Calculated properties

| Formula | Space group | Theory | Shear elastic modulus [GPa] | Young modulus [GPa] |
|---|---|---|---|---|
| In$_{4}$CdPt$_{3}$Cs | No. 115 | r²SCAN+rVV10 | 20 | 52 |
| Sn$_{7}$Ti$_{8}$BaO$_{24}$ | No. 146 | r²SCAN | 26 | 62 |
| Nb$_{3}$Bi$_{2}$S$_{6}$ | No. 193 | r²SCAN | 27 | 72 |
| Hf$_{2}$InSc$_{6}$As$_{3}$S$_{9}$ | No. 164 | r²SCAN | 20 | 49 |